At the DFT (PBEsol) level, neutral Si on the Mn site (next to 10 Mn and 2 Si) in Mn$_5$Si (space group P$\bar{6}$2m) (Mn-rich environment, 36 atoms per supercell) shows a formation enthalpy of 0.45 eV.
According to SevenNet-l3i5 (machine-learned potential), substitutional H on the O site in YAuOSe (space group Cmme) (1 out of 8) has a substitution energy E$_{sub}$ of 4.07 eV.
According to PET-OMat-S (machine-learned potential), Y$_4$PdZn$_2$Al (space group R$\bar{3}$m) has a compression modulus of 67 GPa.
According to PET-MAD-S 1.6 (machine-learned potential), ZrHgS$_2$ (space group R$\bar{3}$m) has a formation energy per atom of -1.35 eV/atom.